tetragonal Ni₂MnGa (I4/mmm), (112) surface; RPBE (remark: relaxed again to a c axis 6% longer than its try's); adsorption energy of C by RPBE 2.23 eV; adsorption energy of O by RPBE 0.14 eV; adsorption energy of C less that of O by RPBE 2.10 eV
triclinic Mg₁₄Rh₆IrCu₂₁ (P1̄); RPBE (remark: +2.26 eV and +2.14 eV on other faces); adsorption energy of C by RPBE 2.64 eV
orthorhombic HoPd₂Ge (Pnma), (101) surface; RPBE; adsorption energy of C by RPBE 3.15 eV; adsorption energy of CH3 by RPBE 0.58 eV; adsorption energy of C less that of CH3 by RPBE 2.58 eV
monoclinic Ru₃OsGeSi₃ (P2₁), (100) surface; RPBE; adsorption energy of C by RPBE 2.49 eV
orthorhombic Sc₅Si₆ (Cmmm), (010) surface; RPBE; adsorption energy of C by RPBE 2.45 eV
orthorhombic ScCoC₂ (Amm2), (100) surface; RPBE; adsorption energy of C by RPBE 2.35 eV; adsorption energy of CH3 by RPBE 0.03 eV; adsorption energy of C less that of CH3 by RPBE 2.32 eV
hexagonal LiThCu₄ (P6₃mc), (101̄0) surface; RPBE; adsorption energy of C by RPBE 2.53 eV
hexagonal ZrN (P6₃/mmc), (101̄0) surface; RPBE; adsorption energy of C by RPBE 3.33 eV
tetragonal LuIr₄B₄ (I4₁/acd), (100) surface; RPBE; adsorption energy of C by RPBE 2.36 eV
HgZn2Se3 (Cc), (010) surface; RPBE (remark: relaxed again to a volume 10% larger than its try's); adsorption energy of C by RPBE 5.18 eV
hexagonal La₃RuPt₂In₃ (P6̄2m), (112̄1) surface; RPBE; adsorption energy of C by RPBE 2.61 eV
cubic ThCu₄Ag (F4̄3m), (311) surface; RPBE; adsorption energy of C by RPBE 2.45 eV
LaPaAl8C8 (P-1); RPBE; adsorption energy of C by RPBE 1.87 eV
monoclinic Mn₂FeNiGe₂ (P2₁/m), (210) surface, slab: large; RPBE; adsorption energy of C by RPBE 2.11 eV; adsorption energy of O by RPBE -0.30 eV; adsorption energy of C less that of O by RPBE 2.41 eV
rhombohedral Pr₂Ni₁₅ (R3̄m), (0001) surface; RPBE; adsorption energy of C by RPBE 1.98 eV; adsorption energy of O by RPBE 0.26 eV; adsorption energy of C less that of O by RPBE 1.72 eV
orthorhombic Zr₁₅N₁₆ (Pmma), (011) surface; RPBE; adsorption energy of C by RPBE 3.37 eV
monoclinic Pt₄AgAu (C2/m), (001) surface; RPBE; adsorption energy of C by RPBE 4.51 eV; adsorption energy of CH3 by RPBE 1.18 eV; adsorption energy of C less that of CH3 by RPBE 3.32 eV
orthorhombic PdSn (Pnma), slab: large; RPBE; adsorption energy of C by RPBE 4.14 eV; adsorption energy of CH3 by RPBE 0.70 eV; adsorption energy of C less that of CH3 by RPBE 3.45 eV